With DFT-r2SCAN, we obtain for Al4As3GaNP in No. 8 a volume per atom of 19.5 Å^3/atom.